Computed values

With r²SCAN+rVV10, we obtain for m-ZrO$_{2}$($\bar{1}$11), initially bare, θ(HBr) = 3.0 nm⁻² (1.33 nm² surface cell) (remark: a rebuilt layer, which a real surface needn't reach) a mean Bader charge of added Br bonded to 1 Zr of -0.69 e and a d(Br-Zr), mean for added Br bonded to 1 Zr of 2.760 Å.
With PBEsol ΔSCF on r²SCAN+rVV10 geometries, we obtain for a C atom (bonded to 3 H and Ga) of intact adsorbed GaMe3 on bare RuAl(110) (coverage 1.00 per nm²) (remark: its lab check passed, but had no case like this; at best metastable, as a reacted form is lower) a C 1s binding energy (referenced to the Fermi level, calibrated to one measured line) of 283.31 eV.
With DFT-r2SCAN, we obtain for an In atom (bonded to 5 O; 3.40 Å from the defect) at an O vacancy holding one H (charge +1; as H on metal; the missing O was bonded to 3 In and 1 Ga; nearest metals Ga at 1.9 Å, In at 2.3 Å, In at 2.4 Å, In at 2.5 Å and In at 3.0 Å) in a-InGaZnO$_{4}$ at a low density of 5.53 g/cm³ (remark: such values missed their lab check, which had only other elements; a learned potential made the glass) a ¹¹⁵In quadrupolar coupling constant C_Q of -282 MHz and an EFG asymmetry parameter η of 0.89.
Calculations on the formation of the CFBr$_{2}$⁺/I⁻ ion pair in electron collisions with free CFBr$_{2}$I molecules with B2GP-PLYP-D3(BJ)//ωB97X-D3(BJ) (remark: not checked against measurements) yield a reaction threshold energy from thermochemistry at 0 K of 6.90 eV.
With r²SCAN ΔSCF on r²SCAN+rVV10 geometries, we obtain for a Mo atom (in Cl4Mo; bonded to 4 Cl, and to Ru of the surface) of the adsorbed product of the step MoCl5 → MoCl4* + Cl* on adsorbate-free Ru(0001) (coverage 0.99 × 10¹⁴ cm⁻²) (remark: not checked against measurements; the product may have lower forms; about the mean of a spin-split line; less sure for a transition metal in a compound) a vacuum-referenced Mo 3d5/2 binding-energy shift from Mo bonded to 6 C in gas-phase molybdenum hexacarbonyl (using the adsorbate-free surface's work function) of -1.55 eV, an initial-state part of the Mo 3d5/2 shift (relative to Mo bonded to 6 C in gaseous hexacarbonylmolybdenum, after adding the adsorbate-free surface's work function) of 1.50 eV and a final-state (screening) part of the Mo 3d5/2 shift (relative to Mo bonded to 6 C in gaseous hexacarbonylmolybdenum, after adding the adsorbate-free surface's work function) of -3.05 eV.
With PBE0-D3(BJ)/SMD//B3LYP-D4, we obtain for the attack of HCl on Sn(OH)$_{3}$-OSn(OH)$_{2}$CH$_{3}$ (a cluster representing a tin-oxo resist) that breaks the Sn–O bond in water (with 3 extra waters treated explicitly, 1 mol L⁻¹ preassembled etchant, metal first coordinates the incoming group) (remark: this method missed its lab check; the metal has fewer neighbors than in many solids, so may react far more easily than its film; the metal may hold too few waters; ωB97M-V's barriers on metals are below measured ones; forms with a further bridge, which can be much lower, were left out) an overall free-energy barrier ΔG‡ (25 °C, largest climb from the reactants or any earlier minimum) of 26.5 kJ mol⁻¹ and a log10 of the per-bond transition state theory rate in s⁻¹ at 25 °C with 1 M preformed etchant complex of 8.1.
With DFT-HSE06, we obtain for P21/c HfO$_{2}$ with 3.12% of the cations replaced by Sn (unstressed, disorder represented by a single Hf$_{31}$SnO$_{64}$ quasirandom cell) (remark: not checked against measurements) a shortest axis of the pseudocubic unit cell of 5.127 Å, an intermediate pseudocubic lattice parameter of 5.169 Å and a longest pseudocubic lattice constant of 5.307 Å.
With ωB97M-V//ωB97X-D3(BJ), we obtain for the HfCl$_{3}$⁺ + SiCl$_{3}$ + 2e⁻ channel in electron ionization of gas-phase Hf(SiCl$_{3}$)Cl$_{3}$ (remark: not checked against measurements) a reaction threshold energy from thermochemistry at 0 K of 10.58 eV.
With DFT-r2SCAN, we obtain for an In atom (bonded to 5 O; to 6 O without the defect; 2.58 Å from the defect) at an O vacancy holding one H (charge +1; as H on metal; the missing O was bonded to 1 In, 1 Ga and 1 Zn; nearest metals Zn at 1.7 Å, Ga at 2.0 Å, In at 2.6 Å, Ga at 3.1 Å and Ga at 3.2 Å) in amorphous In-Ga-Zn oxide (In:Ga:Zn = 1:3:2) (remark: not checked against measurements; a learned potential made the glass; without the cell's charged background, about 0.2 eV higher per unit of positive charge; with the core hole its sign may differ) an initial-state In 1s binding energy relative to the average for indium in the defect-free film of 0.38 eV and an initial-state In 1s core-level shift (CLS) from the same atom's binding energy in the pristine structure of 0.33 eV.
With scalar-relativistic CCSD(T), we obtain for an isolated neutral Co–Ge atom pair (ΔE = E$_{pair}$ − ΣE_atom, lowest electronic state identified) (remark: not checked against measurements; less sure, as one determinant describes the pair poorly) an interaction potential at an internuclear distance of 1 Å of 96.65 eV, an interaction potential at an internuclear distance of 1.8 Å of -0.442 eV and an interaction potential at an internuclear distance of 2 Å of -1.684 eV.
Calculations on C on O's site in monoclinic HfO2 (P21/c) (charge -1, spin 1/2, on the O site with 4 Hf at a mean 2.20 Å, about C1 symmetry, nucleus: Hf with 6 O at 2.08 to 2.24 Å and 1 C at 2.20 Å, 2.2 Å from the atom with the most spin) with PBEsol on HSE06 geometries (remark: this charge is never the stable one; the isotropic part lacks core polarization) yield an isotropic hyperfine coupling constant of ¹⁷⁷Hf of -15.6 MHz and a ¹⁷⁷Hf dipolar HFC A$_{dip}$ (A∥ = A$_{iso}$ + 2A_dip) of -0.49 MHz.
Calculations on HCOOH adsorbed on bare Mo(110) (1.12 nm² cell) with RPBE//r²SCAN+rVV10 (remark: not checked against measurements) yield a molecular adsorption energy (negative if bound) of -0.66 eV.
With r²SCAN-D4//ωB97X-D3(BJ), we obtain for the gas-phase dissociative ionization e⁻ + TiCl3(NHtBu) → TiCl2(NHtBu) + Cl⁺ + 2 e⁻ (remark: not checked against measurements) a reaction threshold energy from thermochemistry at 0 K of 17.38 eV.
With HSE06 on r²SCAN geometries, we obtain for SiO$_{2}$ (P3$_{1}$21) (alpha-quartz form, loaded perpendicular to (0001), transverse cell dimensions held constant) (remark: on a coarse k-mesh that may miss the band edges) an energy gap E$_{g}$ at the strain of maximum r2SCAN stress of 2.27 eV.
With r²SCAN ΔSCF, we obtain for interstitial Mo in 4H-SiC (P63mc) (4H polytype, charge 0, atom: Si with 4 C at 1.78 to 2.02 Å and 1 Mo at 2.20 Å, 2.2 Å from the defect) (remark: such values missed their lab check; the frozen core may make Si's shifts 10 to 20% too large) a Si 2p BE shift referenced to the same crystallographic site in the pristine host of 0.04 eV, a ΔE$_{B}$(Si 2p) relative to the perfect-crystal Si site average of 0.06 eV, an initial-state Si 2p binding-energy shift with respect to the corresponding site in the pristine crystal of 0.27 eV and a core-hole screening component of the silicon 2p XPS chemical shift vs. the same crystallographic site in the defect-free crystal of -0.23 eV.
Calculations on a short-circuited CoSi$_{2}$(001)/Hf$_{0.5}$Zr$_{0.5}$O$_{2}$(001)/CoSi$_{2}$(001) capacitor with a ferroelectric Pca2_1 film and Si-terminated electrodes (8 cation planes thick, ordered alloy, fluorite-type CoSi2 strained to fit the film, abrupt single-domain model, polarization counted from cubic fluorite, with 1 O removed for each outermost cation at its top interface, polarized toward the top interface) with r²SCAN+rVV10 (remark: not checked against measurements; the electrode is strained by up to 5.1%) yield an n-type Schottky barrier shift at the top interface with respect to the stoichiometric case of -1.07 eV.
With r²SCAN ΔSCF, we obtain for an O atom (of a hydroxyl; neighbours In at 2.16 Å (which has 6 O), Zn at 2.21 Å (5 O), In at 2.40 Å (5 O); H at 1.002 Å; 1.0 Å from the defect) at interstitial H (charge -1; as a hydroxyl; nearest metals In at 2.6 Å, In at 2.6 Å, Zn at 2.7 Å, In at 2.8 Å and In at 2.8 Å) in amorphous oxide with a metal composition of In:Ga:Zn = 4:1:1 (remark: a learned potential made the glass; metals trap two of the electrons, and in HSE06 such forms are almost never as stable as charge +1; without the cell's charged background, about 0.2 eV higher per unit of positive charge) a core-electron binding energy shift ΔCEBE of O 1s from the O mean in the defect-free film of 0.43 eV.
Calculations on the reaction Mo((CH3)3CN)(NH2)* → Mo((CH3)3CNH)(NH)* on Mo/N-terminated β-Mo2N(001) with rev-vdW-DF2 (remark: a much lower path may exist) yield a length of the breaking N-H bond in the transition state of 1.32 Å, a forming N-H bond distance at the TS of 1.28 Å, a magnitude of the imaginary frequency at the transition state in the rigid-slab approximation of 1476 cm⁻¹, a net QTAIM charge on the adsorbate in the transition state of -0.64 e and a zero-point energy contribution to the forward activation barrier of -0.17 eV.
Calculations on InP(110) slab, initially bare, with F surface coverage of 2.7 atoms per square nanometre (1.47 nm² surface cell) with HSE06//r²SCAN+rVV10 (remark: a rebuilt layer, which a real surface needn't reach; r2SCAN+rVV10 missed its lab check on level shifts) yield a change in the vacuum level from the unmodified surface, with potentials aligned deep in the slab of 0.01 eV.
With DFT-HSE06, we obtain for C$_{i}$ in diamond-cubic Ge (Fd$\bar{3}$m) (minimum-energy configuration at every charge state) (remark: the spin is unsure) a formation energy change ΔE$_{form}$ of the defect in charge state 0 for a -1.5% hydrostatic change in cell volume of 85 meV, a formation energy change ΔE$_{form}$ of the defect in charge state 0 for a +1.5% hydrostatic change in cell volume of -85 meV, a strain-induced change in formation energy of the defect in charge state 0, most favourable orientation, (001) biaxial strain of -2% of -178 meV, a strain-induced change in formation energy of the defect in charge state 0, most favourable orientation, (001) biaxial strain of +2% of -382 meV, a formation energy at -1% strain under [110] uniaxial stress relative to the unstrained crystal, charge state 0, energetically most favourable orientation of -86 meV and a formation energy at +1% strain under [110] uniaxial stress relative to the unstrained crystal, charge state 0, energetically most favourable orientation of -88 meV.
Calculations on the reaction BuPO3H2 → O2P(OH)Bu* + H* (by O-H scission; BuPO3H2 = butylphosphonic acid) on amorphous TiO$_{2}$ surface with an OH density of 4.1 nm⁻² (surface cell area 1.46 nm², p = 10 Pa) with transition-state theory on ωB97M-V//r²SCAN+rVV10 (remark: r2SCAN+rVV10 missed its lab check on sticking probabilities; one patch of a glass that a learned potential made; the product can fall back, so it assumes a further step that takes 1 s) yield a log10 of the net rate per site in s⁻¹ at 150 °C, ignoring competing reactions of 2.2, a log10 of the net rate per site in s⁻¹ at 250 °C, ignoring competing reactions of 1.8, a log10 of the net rate per site in s⁻¹ at 350 °C, ignoring competing reactions of 1.4 and a log10 of the net rate per site in s⁻¹ at 450 °C, ignoring competing reactions of -0.8.
Calculations on gaseous AsI2⁺ (singlet, cation of: arsenic diiodide) with ωB97X-D3(BJ) yield a harmonic vibrational wavenumber (mode 1 of 3, in increasing order) of 94 cm⁻¹, a harmonic vibrational wavenumber (mode 2 of 3, in increasing order) of 301 cm⁻¹ and a harmonic vibrational wavenumber (mode 3 of 3, in increasing order) of 317 cm⁻¹.
Calculations on Se_S defect in a free-standing GaS monolayer with DFT-HSE06 (remark: such sites, shapes and spins missed their lab check) yield an overall spin moment when the charge is +1 of 1 μ_B, a nearest-neighbour Se–Ga distance in charge state +1 of 2.44 Å, a Bader charge on Se (q = +1) of -0.70 e, an overall spin moment when the charge is 0 of 0.0 μ_B, a nearest-neighbour Se–Ga distance in charge state 0 of 2.45 Å and a Bader charge on Se (q = 0) of -0.75 e.
Calculations on the gas-phase reaction POCl3 → POCl2 + Cl with a collision-limit estimate on ωB97M(2)//PBE0-D3(BJ) (remark: not checked against measurements) yield an upper bound on log10(k∞/s⁻¹) at 200 °C of -21.9, an upper bound on log10(k∞/s⁻¹) at 300 °C of -15.0 and an upper bound on log10(k∞/s⁻¹) at 400 °C of -10.1.